Calculated properties

## BaCaGa4O8 (Imm2), electrons as charge carriers
HSE06 + spin-orbit coupling results
thermopower at 600 K for a doping level of 1e+18 cm⁻³: -456 uV/K
thermopower at 600 K for a doping level of 1e+19 cm⁻³: -262 uV/K
thermopower at 600 K for a doping level of 1e+20 cm⁻³: -99 uV/K